Within HSE, lead on the tin site (Pb_Sn) in Ba₂ZrSnO₆ [Fm3̄m] (1 in 4) is found to have an energy of substitution of 3.10 eV.
AgAu₃In₄Sn₄ [P4̄3m] was studied in r²SCAN, where its ρ equals 9.186 g/cm^3, its nearest-neighbor distance averaged over all atoms equals 2.882 Å, its length of lattice vector a equals 6.658 Å, its average distance between Ag and its 8 nearest neighbours equals 2.888 Å and its average distance between Au and its 8 nearest neighbours equals 2.881 Å.
A neutral cobalt-on-iridium antisite (Co_Ir) in MoIr₂Co [Cmcm] (32-atom cell, from the pure elements) was studied in GGA-PBEsol, where its defect formation energy equals 0.43 eV.
The (100) face of TiAl₆ [C2/m] (4.7 Å film) was studied in GGA-PBEsol (remark: doubtful), where its density of states within about 0.2 eV of the Fermi energy equals 0.633 states/eV per atom.
Within HISS, Ta3NbC4 [Fmm2] is found to have a calculated energy band gap of 0.00 eV.
Within r²SCAN, the (110) face of Ti₃Se₄ [C2/m] (16.6 Å film) is found to have a γ_surf of 0.75 J/m².
Within WC, zinc on the gallium site (Zn_Ga) in YAu₂Ga₂ [I4/mmm] (1 in 10) is found to have a density of states within about 0.4 eV of the Fermi energy of 0.464 states/eV per atom.
Cadmium on the bismuth site (Cd_Bi) (8-fold site) in Bi₃O₄Br [P4/mmm] (1 in 12) was studied in HSE, where its calculated largest Eg near the Fermi energy equals 1.710 eV and its calculated occupied-unoccupied gap equals 0.000 eV.